Simulation summary

## 4H-SiC, Rh substitutional on Si, 4H polytype, charge -1, spin 1, on the hexagonal site of Si, about Cs symmetry, nucleus: C with 4 Si at 1.87 to 1.89 Å, 4.77 Å from the atom with the most spin, mean of 2 alike
PBEsol on HSE06 geometries results
remark: the ground state is unsure
isotropic HFCC for ¹³C: 10.7 MHz
¹³C anisotropic hyperfine parameter b (A∥ = a + 2b): 0.86 MHz
net unpaired spin inside the atomic Voronoi polyhedron: 0.019 electrons

## monoclinic ZrO₂, pair made of a C substitutional on O and a Mg substitutional on Zr, charge +1, spin 1/2, on the O site with 3 Zr at a mean 2.09 Å, about C1 symmetry, nucleus: C with 2 O at 1.36 to 1.40 Å, 1 Mg at 2.10 Å and 1 Zr at 2.36 Å, part of the defect and with the most spin
PBEsol on HSE06 geometries results
remark: this charge is never the stable one
isotropic HFCC for ¹³C: 53.5 MHz
¹³C anisotropic hyperfine parameter b (A∥ = a + 2b): 54.6 MHz
net unpaired spin inside the atomic Voronoi polyhedron: 0.486 electrons

## cubic diamond (C), substitutional Ag atom, charge -2, spin 1/2, about Cs symmetry, nucleus: C with 4 C at 1.49 to 1.56 Å, 1.49 Å from the atom with the most spin, mean of 3 alike
r²SCAN on HSE06 geometries results
remark: in a test radical the isotropic part was over 25% off the all-electron value
isotropic HFCC for ¹³C: -18.5 MHz
¹³C anisotropic hyperfine parameter b (A∥ = a + 2b): -0.53 MHz

## β-Si3N4 (P63/m), C on N's site next to Si on N's site, charge -1, spin 1/2, on the N site with 3 Si at a mean 1.73 Å and the N site with 3 Si at a mean 1.73 Å, about C1 symmetry, nucleus: C with 4 Si at 1.82 to 1.95 Å, part of the defect, 3.37 Å from the atom with the most spin
DD-PBE0 on HSE06 geometries results
remark: this charge is never the stable one
isotropic HFCC for ¹³C: 79.6 MHz
¹³C anisotropic hyperfine parameter b (A∥ = a + 2b): 6.21 MHz
net unpaired spin inside the atomic Voronoi polyhedron: 0.084 electrons